Simulation summary

RPBE on rescaled rev-vdW-DF2 geometries run on a layer of atomic O on the Co/Si-terminated CoSi2(110) surface, 4.9 O atoms/nm² (remark: the same calculation in rev-vdW-DF2 missed its lab check on pure metals) finished: mean adsorption energy per O atom (O taken from gaseous H2O minus H2, negative if exothermic) = -0.90 eV